Task: estimate the DFT-PBEsol result for ordered In0.4Ga0.6As (Imm2).
Answer: volume 24.8 Å³/atom

Q: What does DFT-PBEsol give for CdHg3Te4 (I-42m) (+2% biaxial strain in the (100) plane)?
A: The volume is 34.8 Å³/atom.

Q: What does r2SCAN+D3(BJ) give for C12H4Sb2Se2 (P-1)?
A: The volume is 13.8 Å³/atom.

Task: estimate the MACE-MPA-0 (machine-learned potential) result for RbTe (Pbam).
Answer: volume 43.0 Å³/atom